{"formula": "Ti5In", "sg": "Cmmm", "xc": "r²SCAN", "stiffness coefficient c44 [GPa]": 78.5, "stiffness coefficient c55 [GPa]": 106, "stiffness coefficient c66 [GPa]": 84.2}
{"formula": "CdTe₂Zn", "sg": "Cm", "xc": "r2SCAN+rVV10", "stiffness coefficient c46 [GPa]": 5.4}
{"formula": "Ga₂LaNiRh", "sg": "P4/nmm", "xc": "r²SCAN", "stiffness coefficient c11 [GPa]": 177, "stiffness coefficient c12 [GPa]": 79.0, "stiffness coefficient c13 [GPa]": 90.8, "stiffness coefficient c33 [GPa]": 163, "stiffness coefficient c44 [GPa]": 40.4, "stiffness coefficient c66 [GPa]": 36.2}
{"formula": "NiTi2O2(PO4)2", "sg": "P21/c", "xc": "r2SCAN+U", "stiffness coefficient c44 [GPa]": 76.5, "stiffness coefficient c55 [GPa]": 52.1, "stiffness coefficient c66 [GPa]": 64.9, "stiffness coefficient c15 [GPa]": 9.0, "stiffness coefficient c25 [GPa]": 0.5, "stiffness coefficient c35 [GPa]": 3.3}
{"formula": "BaPt₄Sn₁₂", "sg": "Im3̄", "xc": "r²SCAN", "stiffness coefficient c11 [GPa]": 139, "stiffness coefficient c12 [GPa]": 54.9, "stiffness coefficient c44 [GPa]": 9.8}
{"formula": "HfIr₄Mg₃", "sg": "P4/mmm", "xc": "r²SCAN", "stiffness coefficient c11 [GPa]": 310, "stiffness coefficient c12 [GPa]": 95.3, "stiffness coefficient c13 [GPa]": 129, "stiffness coefficient c33 [GPa]": 270, "stiffness coefficient c44 [GPa]": 106, "stiffness coefficient c66 [GPa]": 73.9}
{"formula": "monoclinic AlNbO4", "sg": "C2/m", "xc": "r²SCAN", "stiffness coefficient c44 [GPa]": 61.0, "stiffness coefficient c55 [GPa]": 67.6, "stiffness coefficient c66 [GPa]": 59.1, "stiffness coefficient c15 [GPa]": -6.4, "stiffness coefficient c25 [GPa]": 10.1, "stiffness coefficient c35 [GPa]": 3.5}
{"formula": "C₂₀H₂₄N₂O₁₄Rb₂", "sg": "P1̄", "xc": "r2SCAN+rVV10", "stiffness coefficient c11 [GPa]": 38.9, "stiffness coefficient c12 [GPa]": 13.2, "stiffness coefficient c13 [GPa]": 18.9, "stiffness coefficient c22 [GPa]": 22.6, "stiffness coefficient c23 [GPa]": 14.8, "stiffness coefficient c33 [GPa]": 42.0}
{"formula": "C₆H₁₈O₈P₂Zn", "sg": "C2/c", "xc": "r2SCAN+rVV10", "stiffness coefficient c46 [GPa]": -2.4}
{"formula": "IrSe₂TeY₄", "sg": "P2/m", "xc": "r2SCAN+rVV10", "stiffness coefficient c11 [GPa]": 116, "stiffness coefficient c12 [GPa]": 43.3, "stiffness coefficient c13 [GPa]": 43.4, "stiffness coefficient c22 [GPa]": 124, "stiffness coefficient c23 [GPa]": 54.2, "stiffness coefficient c33 [GPa]": 106}
{"formula": "C₈H₈N₄O₂S", "sg": "Cc", "xc": "r2SCAN+rVV10", "stiffness coefficient c11 [GPa]": 41.4, "stiffness coefficient c12 [GPa]": 7.5, "stiffness coefficient c13 [GPa]": 4.4, "stiffness coefficient c22 [GPa]": 39.9, "stiffness coefficient c23 [GPa]": 7.0, "stiffness coefficient c33 [GPa]": 10.7}
{"formula": "Ca2NI", "sg": "P63/mmc", "xc": "r²SCAN", "stiffness coefficient c11 [GPa]": 118, "stiffness coefficient c12 [GPa]": 37.6, "stiffness coefficient c13 [GPa]": 23.2, "stiffness coefficient c33 [GPa]": 99.4, "stiffness coefficient c44 [GPa]": 29.2}
{"formula": "Cu₂MgMn₄O₂₄P₆", "sg": "P1", "xc": "r2SCAN+U", "stiffness coefficient c44 [GPa]": 53.6, "stiffness coefficient c55 [GPa]": 40.3, "stiffness coefficient c66 [GPa]": 52.3, "stiffness coefficient c14 [GPa]": 11.2, "stiffness coefficient c15 [GPa]": 4.1, "stiffness coefficient c16 [GPa]": 12.2}
{"formula": "calcium pentahydridoaluminate", "sg": "P2₁/c", "xc": "r²SCAN", "stiffness coefficient c11 [GPa]": 99.6, "stiffness coefficient c12 [GPa]": 20.9, "stiffness coefficient c13 [GPa]": 35.2, "stiffness coefficient c22 [GPa]": 86.5, "stiffness coefficient c23 [GPa]": 15.5, "stiffness coefficient c33 [GPa]": 105}
{"formula": "FeLa₅O₁₆Re₃", "sg": "P1̄", "xc": "r2SCAN+U", "stiffness coefficient c11 [GPa]": 234, "stiffness coefficient c12 [GPa]": 120, "stiffness coefficient c13 [GPa]": 119, "stiffness coefficient c22 [GPa]": 232, "stiffness coefficient c23 [GPa]": 116, "stiffness coefficient c33 [GPa]": 190}
{"formula": "Sr3Ag2Sn4", "sg": "C2/m", "xc": "r²SCAN", "stiffness coefficient c44 [GPa]": 23.8, "stiffness coefficient c55 [GPa]": 16.5, "stiffness coefficient c66 [GPa]": 36.5, "stiffness coefficient c15 [GPa]": -3.1, "stiffness coefficient c25 [GPa]": 1.6, "stiffness coefficient c35 [GPa]": -2.2}